Calculated properties

MgZrCd (P4/nmm) was studied in r²SCAN, where its DOS near EF (about ±0.2 eV) equals 0.554 states/eV per atom, its directionally averaged bare plasma frequency equals 4.289 eV, its free-carrier plasma energy in the ab plane equals 4.820 eV, its Drude plasma energy ħω_p along the c axis equals 2.951 eV, its direction-averaged ρλ equals 15.65 10⁻¹⁶ Ω m² and its bulk resistivity × MFP, basal plane equals 12.66 10⁻¹⁶ Ω m².
Within PBEsol+SOC, Mn4HgSeTe4 (I-4) (remark: not the ground state) is found to have a DOS near EF (about ±0.2 eV) of 0.246 states/eV per atom, a maximum local spin moment of 4.326 μ_B and a maximum on-site orbital magnetic moment (absolute value) of 0.021 μ_B.
Pd4Zn2InSn (P4/mmm) was studied in WC, where its DOS near EF (about ±0.2 eV) equals 0.361 states/eV per atom.
Mg4GaSn (P4/mmm) was studied in r2SCAN+SOC, where its DOS near EF (about ±0.2 eV) equals 0.348 states/eV per atom.
ordered Ge1.5Si1.5C (Pmm2) was studied in LDA, where its DOS near EF (about ±0.2 eV) equals 0.078 states/eV per atom.
NiAlO3 (R-3) was studied in WC, where its DOS near EF (about ±0.2 eV) equals 0.491 states/eV per atom, its spin polarization P close to the Fermi level equals 100 % and its maximum local spin moment equals 0.804 μ_B.
Within optB88-vdW, TiV2 (Cmmm) is found to have a DOS near EF (about ±0.2 eV) of 1.499 states/eV per atom.
Within PBEsol, delta1-molybdenum mononitride (+1.2% shear strain between [11-20] and [0001]) is found to have a DOS near EF (about ±0.2 eV) of 0.533 states/eV per atom, a mean magnitude of the group velocity on the Fermi surface of 6.365 10⁵ m/s, an E_strained − E_unstrained of 0.515 meV atom⁻¹ and a stress in shear of 1.446 GPa.
Within PBEsol, La2ZrTaGe2 (Immm) (on the lattice of La2HfZrGe2) is found to have a DOS near EF (about ±0.2 eV) of 1.268 states/eV per atom.
Within HSE06, ZrNbW2C2 (Pm) is found to have a DOS near EF (about ±0.2 eV) of 0.314 states/eV per atom.
Tl4As3Bi (P-43m) was studied in HSE06, where its DOS near EF (about ±0.2 eV) equals 0.051 states/eV per atom.
Hf2CuSn (P4/mmm) was studied in HSE06, where its DOS near EF (about ±0.2 eV) equals 0.628 states/eV per atom, its mean magnitude of the group velocity on the Fermi surface equals 4.268 10⁵ m/s, its modulus of rigidity (Hill average) equals 46.88 GPa, its Young's modulus E in the Hill approximation equals 124.0 GPa, its C11 equals 159.9 GPa and its C12 equals 86.06 GPa.